DFT results

At the r²SCAN + T-matrix and Boltzmann transport level, Zn at an interstitial site (Znᵢ) in bixbyite In₂O₃ (space group Ia3̄, cubic) (+2 charge state, 1 × 10²⁰ defects per cm³, excluding phonon scattering by free carriers) (remark: this method missed its lab check on dopants that give free carriers; the defect's scattering is probably a little low) shows a mean defect-induced phonon scattering rate at 0.5 THz of 0.17 ns⁻¹, a mean defect-induced phonon scattering rate at 1 THz of 3.9 ns⁻¹, a mean defect-induced phonon scattering rate at 1.5 THz of 47 ns⁻¹, a mean defect-induced phonon scattering rate at 2 THz of 190 ns⁻¹, a mean defect-induced phonon scattering rate at 3 THz of 120 ns⁻¹ and a mean defect-induced phonon scattering rate at 4 THz of 110 ns⁻¹.
According to r²SCAN+rVV10, acetylacetone (enol) adsorbed on a free monolayer of WSe2 (molecular adsorption, coverage 0.66 nm⁻²) has a surface preparation energy (distortion to the adsorption geometry) of 0.00 eV, an adsorbate preparation energy of 0.01 eV, an adsorbate-surface interaction energy E_int at the adsorbed geometry of -0.54 eV and an Ec^nl contribution to E_ads of -0.37 eV.
According to transition-state theory on ωB97M(2)//PBE0-D3(BJ), the gas-phase reaction Ca(OtBu)2 → Ca(OH)(OtBu) + Me2C=CH2 (remark: not checked against measurements) has a log10 of the first-order rate coefficient at the high-pressure limit, in s⁻¹, at 200 °C of -16.3, a log10 of the first-order rate coefficient at the high-pressure limit, in s⁻¹, at 300 °C of -11.1 and a log10 of the first-order rate coefficient at the high-pressure limit, in s⁻¹, at 400 °C of -7.5.
At the PBE0-D3(BJ)//ωB97X-D3(BJ) level, gaseous ZrS (name: zirconium monosulfide) (remark: a ground state's spin is unsure) shows a singlet–triplet electronic energy gap (ET − ES) of -0.09 eV.
At the DFT-HSE06 level, W on the Si site (WSi) in 3C-SiC (lowest-energy configuration for each charge state) (remark: not checked against measurements) shows a defect relaxation volume for q = 0 of 8.0 Å3, a dE_f/dε for biaxial strain in the (001) plane, tension positive, q = 0 of -153 meV/% and a strain derivative of the defect formation energy under uniaxial tension along [110], charge state 0 of -81 meV/%.
At the DFT-HSE06 level, Ti at an interstitial site (Tiᵢ) in YAG (Y₃Al₅O₁₂) (remark: a lower state may be missing; less sure for a partly filled d or f shell; a charge may not be stable; the carriers may be the host's own; the host's gap may be too narrow; this method missed its lab check) shows a (0/2-) level relative to the valence band maximum of 6.16 eV and a (0/2-) level's depth below the conduction band minimum of 0.13 eV.
According to PBEsol on r²SCAN+rVV10 geometries, a free-standing (110) film of 8 cation layers cut from tetragonal (P42/nmc) ZrO2 (indexed on a 3.6 × 3.6 × 5.2 Å cell, in-plane lattice relaxed, with areas as cut, bare) (remark: not checked against measurements) has a γ_surf (mean of both faces) of 1.60 J/m2, a ΔE vs. bulk monoclinic (P21/c) of 409.7 meV per cation, a parent-crystal ΔE vs. bulk monoclinic (P21/c) of 78.7 meV per cation and an absolute electrostatic potential energy difference between the vacuum regions on either side of the slab of 0.01 eV.
At the ωB97M-V//ωB97X-D3(BJ) level, the gas-phase dissociation Si(nBu)F3⁻ → Si(nBu)F2⁻ + F (remark: not checked against measurements; the ion is at best metastable; a dipole-bound anion wouldn't show in this basis) shows a 0 K dissociation energy of 4.40 eV.
According to r²SCAN on r²SCAN+rVV10 geometries, an N atom (bonded to 3 C; one of 2 alike) of intact adsorbed 1,3-dimethylimidazol-2-ylidene on clean TiN(100) (adsorbate coverage of 0.86 per nm²) has a Bader effective charge of nitrogen in the ground state of -1.33 e.
At the DFT-HSE06 level, Ir on Si's site in diamond cubic Si (space group Fd-3m) (in its lowest form at each charge) shows a ΔEf (q = 0) at a hydrostatic volume change ΔV/V0 = -1.5% of -27 meV, a ΔEf (q = 0) at a hydrostatic volume change ΔV/V0 = +1.5% of 27 meV, an E_f(ε) − E_f(0) for charge state q = 0, biaxial strain ε = -2% in the (001) plane, most favorable orientation of -170 meV, an E_f(ε) − E_f(0) for charge state q = 0, biaxial strain ε = +2% in the (001) plane, most favorable orientation of -44 meV and a ΔE_form (-1% strain, uniaxial stress ∥ [110], q = 0, most stable orientation) of -41 meV.
At the optB88-vdW//rev-vdW-DF2 level, the reaction Ir(acac)(CO)2* → Ir(CH3C(O)CC(CH3)O)(CO)2* + H* on Ir(111) precovered with 1.2 acac per nm² (1.61 nm² cell, acac: acetylacetonate) (remark: the same calculation in rev-vdW-DF2 missed its lab check on clean surfaces' barriers) shows a barrier height from the adsorbed reactant to the transition state of 1.02 eV, a transition-state energy referenced to the vapour-phase reactant of -1.84 eV and a difference in gas-referenced transition-state energy between the covered and clean surfaces (covered − clean) of -0.06 eV.
According to PBE0-D3(BJ)//ωB97X-D3(BJ), the unimolecular gas-phase decomposition of Ti(OH) to Ti + OH (remark: not checked against measurements; a ground state's spin is unsure) has a D_0 of 4.70 eV.
At the LAK with a full core hole on r²SCAN geometries level, an O atom (neighbours In at 2.12 Å (which has 5 O), In at 2.16 Å (6 O), In at 2.21 Å (6 O), In at 2.25 Å (7 O)) in a-In–Ga–Zn–O with cation ratio In:Ga:Zn = 2:1:2 (defect-free quenched configuration #1, spectral broadening 1 eV, measured ZnO peak used as the energy calibration standard) (remark: not checked against measurements; a learned potential made the glass) shows an O K-edge XANES peak height (absolute cross section, peak 1 of 3) of 1.28 Mb, an O K-edge XAS intensity at the top of peak 2 of 3 (as a cross section) of 0.67 Mb and an absolute height of the 3rd of 3 oxygen K-edge absorption peaks of 0.43 Mb.
At the r²SCAN + T-matrix level, a Re substitutional (ReC) in C (space group Fd3̄m, cubic) (charge state -1) (remark: not checked against measurements) shows a phonon frequency at the scattering resonance of 5.0 THz.
At the r²SCAN+rVV10 level, anatase TiO2 with 2 In for Ti and 2 interstitial Li in 8 formula units (lowest arrangement found, stress-free, space group P1) (remark: not checked against measurements) shows a computed E_gap of 2.61 eV.
At the HISS level, interstitial molecular O₂ in amorphous indium zinc oxide (In:Zn = 2:1) (at a site beside a void where it rests at charge 0 as a triplet O2 molecule, with O bonded to Zn at 2.18 Å, In at 2.62 Å, and O bonded to In at 2.59 Å, Fermi level at the conduction band minimum, against O2 gas) (remark: a learned potential made the glass; not checked against measurements, and a related check on crystals missed; without dispersion; one site in one model; includes a lasting rearrangement of the glass) shows a formation energy in charge state -1 of 0.47 eV.